First-principles data

BEEF-vdW on rev-vdW-DF2 geometries gives an ordered monolayer of the phosphonic acid C8H19O3P (R-PO(OH)2 → RPO3H* + ½ H2, R = octyl) on bare WC(0001), ending in W (remark: not checked against measurements; a small difference, which magnifies errors) a ΔE_rxn per additional molecule for a coverage change from 3.42 to 3.90 nm⁻² (exothermic if negative) of -3.4 eV and a ΔE_rxn per additional molecule for a coverage change from 3.90 to 4.55 nm⁻² (exothermic if negative) of -3.4 eV.
r2SCAN+rVV10 on rev-vdW-DF2 geometries predicts that an ordered monolayer of the phosphonic acid C11H26NO3P (R-PO(OH)2 → RPO3H* + H*, R = 11-aminoundecyl, H* on a surface anion) on bare wurtzite ZnO(10-10) (remark: not checked against measurements; a small difference, which magnifies errors; at one density or more, a proton has passed between the heads, so the equation gives their average form) has a ΔE_rxn per additional molecule for a coverage change from 2.98 to 3.98 nm⁻² (exothermic if negative) of -3.2 eV.
BEEF-vdW on rev-vdW-DF2 geometries predicts that an ordered monolayer of the amine C4H11N (R-NH2 → RNH2*, R = butyl) on unmodified rhenium (0001) (remark: not checked against measurements; a small difference, which magnifies errors) has a ΔE_rxn per additional molecule for a coverage change from 3.81 to 4.36 nm⁻² (exothermic if negative) of -0.8 eV and a ΔE_rxn per additional molecule for a coverage change from 4.36 to 5.08 nm⁻² (exothermic if negative) of -0.2 eV.
BEEF-vdW on rev-vdW-DF2 geometries gives an ordered monolayer of the carboxylic acid C5H10O2 (R-COOH → RCOO* + H*, R = butyl, H* on a surface anion) on clean rutile GeO2(110) (remark: not checked against measurements; sensitive to the slab's thickness; a small difference, which magnifies errors; at one density or more, protons moved, so the layer isn't quite the equation's product) a ΔE_rxn per additional molecule for a coverage change from 3.74 to 4.20 nm⁻² (exothermic if negative) of 0.5 eV.
optB88-vdW on rev-vdW-DF2 geometries gives an ordered monolayer of the thiol C8H18S (R-SH → RS* + H*, R = octyl, H* on a surface anion) on clean RuO2(110) (remark: not checked against measurements; r2SCAN+rVV10's magnetism here may be an artefact; a small difference, which magnifies errors; at one density or more, without spin, though the layer may be magnetic) a ΔE_rxn per additional molecule for a coverage change from 2.55 to 3.40 nm⁻² (exothermic if negative) of -2.2 eV.
r2SCAN+rVV10 on rev-vdW-DF2 geometries gives an ordered monolayer of the alcohol C10H5F17O (R-OH → RO* + ½ H2, R = 1H,1H,2H,2H-perfluorodecyl) on unmodified copper (111) (remark: not checked against measurements; a small difference, which magnifies errors) a ΔE_rxn per additional molecule for a coverage change from 2.60 to 3.04 nm⁻² (exothermic if negative) of -2.4 eV and a ΔE_rxn per additional molecule for a coverage change from 3.04 to 3.64 nm⁻² (exothermic if negative) of -1.1 eV.
rev-vdW-DF2 gives an ordered monolayer of the sulfonic acid C4H10O3S (R-SO3H → RSO3* + H*, R = butyl, H* on a surface anion) on bare rutile SnO2(110) (remark: not checked against measurements; sensitive to the slab's thickness; a small difference, which magnifies errors; at one density or more, not every molecule is bonded to the surface) a ΔE_rxn per additional molecule for a coverage change from 3.11 to 4.66 nm⁻² (exothermic if negative) of -1.2 eV.
optB88-vdW on rev-vdW-DF2 geometries gives an ordered monolayer of the alcohol C10H5F17O (R-OH → RO* + H*, R = 1H,1H,2H,2H-perfluorodecyl, H* on a surface anion) on bare La2O3(0001) in its hexagonal polymorph (remark: not checked against measurements; a small difference, which magnifies errors; at one density or more, includes a rearrangement of the surface) a ΔE_rxn per additional molecule for a coverage change from 2.49 to 2.99 nm⁻² (exothermic if negative) of -3.8 eV and a ΔE_rxn per additional molecule for a coverage change from 2.99 to 3.74 nm⁻² (exothermic if negative) of -2.8 eV.
rev-vdW-DF2 gives an ordered monolayer of the carboxylic acid C19H38O2 (R-COOH → RCOO* + H*, R = octadecyl, H* on a surface anion) on bare monoclinic ZrO2(001) substrate (remark: not checked against measurements; the surface may rebuild to a lower form; a small difference, which magnifies errors; at one density or more, includes a rearrangement of the surface) a ΔE_rxn per additional molecule for a coverage change from 2.48 to 3.73 nm⁻² (exothermic if negative) of -3.7 eV.
rev-vdW-DF2 gives an ordered monolayer of the thiol C10H5F17S (R-SH → RS* + ½ H2, R = 1H,1H,2H,2H-perfluorodecyl) on unmodified iridium (111) (remark: not checked against measurements; a thicker slab probably binds a little more strongly; a small difference, which magnifies errors) a ΔE_rxn per additional molecule for a coverage change from 2.24 to 2.62 nm⁻² (exothermic if negative) of -2.8 eV and a ΔE_rxn per additional molecule for a coverage change from 2.62 to 3.14 nm⁻² (exothermic if negative) of -2.1 eV.
r2SCAN+rVV10 on rev-vdW-DF2 geometries predicts that an ordered monolayer of the phosphonic acid C4H11O3P (R-PO(OH)2 → RPO3H* + ½ H2, R = butyl) on bare θ-TaN(0001), Ta termination (remark: not checked against measurements; the uncoated surface has a lower, rebuilt form; a small difference, which magnifies errors; at one density or more, a head's P has sunk onto the metal, so it's no plain phosphonate; at one density or more, a proton has passed between the heads, so the equation gives their average form; at one density or more, a packing that reacted further is lower, so the layer may not last) has a ΔE_rxn per additional molecule for a coverage change from 3.36 to 3.84 nm⁻² (exothermic if negative) of -5.5 eV.
optB88-vdW on rev-vdW-DF2 geometries predicts that an ordered monolayer of the silanetriol C4H12O3Si (O-H* + R-Si(OH)3 → O-Si(OH)2R* + H2O, R = butyl) on 4H-SiC(0001) surface with 1 ML OH (one per outermost Si atom) (remark: not checked against measurements; on the hexagonally stacked one of this polytype's two terraces; the silanes aren't cross-linked; a small difference, which magnifies errors) has a ΔE_rxn per additional molecule for a coverage change from 3.49 to 4.07 nm⁻² (exothermic if negative) of -0.7 eV and a ΔE_rxn per additional molecule for a coverage change from 4.07 to 4.88 nm⁻² (exothermic if negative) of 2.4 eV.